ZnGe2B12 [Pnma] | r²SCAN+rVV10 | density: 3.95 g/cm³ | energy above competing phases: 19 meV/atom | cohesive energy: 5.69 eV/atom